First-principles data

With HSE06, we obtain for MgSc3Ag2 (P4/mmm) a density of states within about 0.2 eV of the Fermi energy of 0.591 states/eV per atom. Calculations on NbVFe (Imma) ((010)-plane biaxial strain: +2.4%, cell clamped out of plane) with BLYP yield a density of states within about 0.2 eV of the Fermi energy of 1.335 states/eV per atom, a degree of spin polarisation around E$_F$ of 4.36 % and a maximum site-projected spin moment of 0.819 Bohr magnetons. Calculations on Mo4PdSi5 (P4/mmm) with r2SCAN+SOC yield a density of states within about 0.2 eV of the Fermi energy of 0.760 states/eV per atom. Calculations on TmBi$_2$O$_4$Br (P4/mmm) with HSE06 yield a density of states within about 0.2 eV of the Fermi energy of 0.381 states/eV per atom, a degree of spin polarisation around E$_F$ of -100 % and a maximum site-projected spin moment of 1.945 Bohr magnetons. Calculations on SbB4P3As2 (R3m) (at 6 GPa) with SCAN yield a density of states within about 0.2 eV of the Fermi energy of 0.100 states/eV per atom. With HSE06, we obtain for Ta$_2$NbWSe$_6$ (R3) a density of states within about 0.2 eV of the Fermi energy of 0.538 states/eV per atom. With optB86b-vdW, we obtain for V$_2$Ni (Fmmm) (+2% isotropic strain within the (010) plane) a density of states within about 0.2 eV of the Fermi energy of 1.033 states/eV per atom, a Fermi-surface average of v$_F$ of 3.258 10⁵ m/s, a strain energy E$_s$ of 7.907 meV per atom and an average of the two in-plane principal stresses (tension taken as positive) of 4.931 GPa. With HISS, we obtain for MgPd$_5$Al$_4$ (P4/mmm) a density of states within about 0.2 eV of the Fermi energy of 0.281 states/eV per atom. With AM05, we obtain for MgSc$_2$Al (Fm-3m) (in the unit cell of MgY$_2$Al) a density of states within about 0.2 eV of the Fermi energy of 0.815 states/eV per atom and a Fermi-surface average of v$_F$ of 2.974 10⁵ m/s. With vdW-DF-C09, we obtain for ScIrAg$_6$ (Fm-3m) (in the unit cell of ScIrRh$_6$) (remark: doubtful) a density of states within about 0.2 eV of the Fermi energy of 0.498 states/eV per atom. Calculations on Sc$_2$BiS$_4$ (C2/m) with r2SCAN yield a density of states within about 0.2 eV of the Fermi energy of 0.142 states/eV per atom. With LDA, we obtain for ScZrN (P-6m2) a density of states within about 0.2 eV of the Fermi energy of 0.358 states/eV per atom.